Calculated properties

[DFT (r2SCAN)] SmZnTl (P63/mmc), (11-21) surface, ending in half a plane of ZnTl over Sm: surface energy γ̄ (mean of top and bottom surfaces) = 1.15 J/m2, average isotropic surface stress (positive = tensile) = 1.1 N/m
[DFT (r2SCAN)] Mn8N (I4/mmm), (110) surface, ending in Mn over 2 Mn and, on the other side, ending in Mn4N over Mn: surface energy γ̄ (mean of top and bottom surfaces) = 1.40 J/m2, average isotropic surface stress (positive = tensile) = 0.7 N/m
[DFT (r2SCAN)] ZnS (P63mc), (10-10) surface, ending in Zn6S6 over Zn7S7 and, on the other side, ending in Zn7S7 over Zn7S7: surface energy γ̄ (mean of top and bottom surfaces) = 0.90 J/m2, occupied surface-state level above the bulk VBM = 2.16 eV, average isotropic surface stress (positive = tensile) = -0.2 N/m
[DFT (r2SCAN)] Y-Zn compound YZn12 (No. 139), (110) surface, outermost layer half a layer of Zn, subsurface 2 Zn and 2 Zn and, on the other side, outermost layer half a layer of Zn, subsurface YZn2: surface energy γ̄ (mean of top and bottom surfaces) = 1.34 J/m2, average isotropic surface stress (positive = tensile) = 0.4 N/m
[r²SCAN+rVV10] Ba3SnO (Imma), (101) surface, ending in Ba over Ba2O2 and, on the other side, ending in Ba2Sn2 over Ba: surface energy γ̄ (mean of top and bottom surfaces) = 0.77 J/m2, average isotropic surface stress (positive = tensile) = 0.8 N/m
[r²SCAN+rVV10] orthorhombic inverse perovskite OSiSr3 (010) surface, outermost layer half a layer of Sr, subsurface O and, on the other side, outermost layer half a layer of Sr, subsurface SrSi: surface energy γ̄ (mean of top and bottom surfaces) = 1.04 J/m2, average isotropic surface stress (positive = tensile) = 0.1 N/m
[DFT (r2SCAN)] titanium tantalum nitride (Ti7TaN8) (No. 225), (110) surface, outermost layer Ti3TaN4, subsurface Ti4N4 and, on the other side, outermost layer Ti4N4, subsurface Ti3TaN4: surface energy γ̄ (mean of top and bottom surfaces) = 2.91 J/m2, average isotropic surface stress (positive = tensile) = 1.2 N/m
[DFT (r2SCAN)] La-Mg-Zn compound LaMgZn (No. 189), (0001) surface, outermost layer Mg3Zn2, subsurface La3Zn and, on the other side, outermost layer La3Zn, subsurface Mg3Zn2: surface energy γ̄ (mean of top and bottom surfaces) = 0.98 J/m2, average isotropic surface stress (positive = tensile) = 0.5 N/m
[DFT (r2SCAN)] HfZr4TiSi4 (P4/m), (100) surface, ending in Hf over Si and, on the other side, ending in Si over Zr, Zr, Si and Ti: surface energy γ̄ (mean of top and bottom surfaces) = 2.20 J/m2, average isotropic surface stress (positive = tensile) = 1.7 N/m
[DFT (r2SCAN)] delta-Al3Ni2 (10-10) surface, outermost layer Al, subsurface NiAl and, on the other side, outermost layer NiAl, subsurface NiAl: surface energy γ̄ (mean of top and bottom surfaces) = 1.98 J/m2, average isotropic surface stress (positive = tensile) = 1.0 N/m
[DFT (r2SCAN)] Zr-Au-Al compound Zr3Au2Al (No. 227), (100) surface, outermost layer half a layer of Zr, subsurface 2 Au and, on the other side, outermost layer half a layer of Zr, subsurface 4 Zr: surface energy γ̄ (mean of top and bottom surfaces) = 1.85 J/m2, average isotropic surface stress (positive = tensile) = 1.6 N/m
[r²SCAN+U] titanium tantalum oxide (Ti15TaO32) (No. 115), (100) surface, outermost layer Ti4O8, subsurface Ti4O8 and Ti4O8 and, on the other side, outermost layer Ti3TaO8, subsurface Ti4O8: surface energy γ̄ (mean of top and bottom surfaces) = 0.95 J/m2, average isotropic surface stress (positive = tensile) = 2.3 N/m